Computed values

With DFT-PBEsol, we obtain for grain boundary diffusion of F in bcc Mo along the Σ3(111)[1-10] symmetric tilt boundary (remark: the same calculation in r2SCAN missed its lab check) an energy of the segregated solute minus that at its most stable site in bulk Mo of -2.26 eV.